Simulation summary

| crystal | space group | experimental value | theory | volumetric mass density [g cm⁻³] | decomposition energy (negative if stable) [meV atom⁻¹] | E_coh per atom [eV/atom] |
|---|---|---|---|---|---|---|
| discandium trisulfide | Immm, no. 71 | Sc2S3 (Fddd): cohesive energy 5.71 eV per atom (heats of formation); Sc2S3 (orthorhombic, Fddd): density 2.91 g/cm³ (298 K) | DFT-r2SCAN | 2.87 | 16 | 5.57 |